[DD-RSH-CAM] Ge4Se3S (P-1), C on Ge's site, an ordered alloy, on the 2i site with 3 Se neighbours at a mean 2.55 Å: full width at half maximum of the emission band at 300 K for electron capture at charge +1 = 0.34 eV
[HSE06] α-GaN, Re replacing Ga: full width at half maximum of the emission band at 300 K for hole capture at charge +1 = 0.50 eV
[DD-RSH-CAM] zinc-blende GeSi, Sr replacing Ge (remark: not converged with the cell's size): full width at half maximum of the emission band at 300 K for electron capture at charge 0 = 0.21 eV
[HSE06] 4H-SiC (P63mc), Co on C's site, on the 2a site with 4 Si neighbours at a mean 1.89 Å (remark: a charge may not be stable; this method missed its lab check on levels): full width at half maximum of the emission band at 300 K for hole capture at charge 0 = 0.48 eV
[HSE06] InAl7N8 (Cm), Mo replacing Al, atomically ordered alloy, substitution at the 4b Wyckoff site, 4 neighbouring N atoms, average site–N distance 1.90 Å: full width at half maximum of the emission band at 300 K for electron capture at charge +2 = 0.62 eV
[HSE06] zinc-blende ZnSe, Ru replacing Zn: full width at half maximum of the emission band at 300 K for electron capture at charge +1 = 0.33 eV
[DD-RSH-CAM] β-Si3N4, C replacing N, Wyckoff position 2c, coordinated by 3 Si at an average distance of 1.73 Å (remark: this method missed its lab check on levels): full width at half maximum of the emission band at 300 K for electron capture at charge 0 = 0.73 eV
[DD-RSH-CAM] B4C (Cm), interstitial P (remark: a lower state may be missing; this method missed its lab check on levels): full width at half maximum of the emission band at 300 K for hole capture at charge -1 = 0.36 eV
[DD-RSH-CAM] h-BN (P63/mmc), Zn on B's site (remark: this method missed its lab check on levels): full width at half maximum of the emission band at 300 K for electron capture at charge 0 = 0.72 eV
[DD-RSH-CAM] t-ZrO2, interstitial Li (remark: a lower state may be missing; this method missed its lab check on levels): full width at half maximum of the emission band at 300 K for hole capture at charge 0 = 0.66 eV
[DD-RSH-CAM] wurtzite BeO, Co replacing Be (remark: this method missed its lab check on levels): full width at half maximum of the emission band at 300 K for electron capture at charge +1 = 0.88 eV
[DD-RSH-CAM] ZnInGaO4 (R3m), Au on Zn's site (remark: this method missed its lab check on levels): full width at half maximum of the emission band at 300 K for hole capture at charge 0 = 0.72 eV